formula, symmetry, theory, D(E) averaged from about 0.4 eV below to about 0.4 eV above EF [states/eV per atom]
ZnPt4SrSb, P-1, PBEsol, 0.321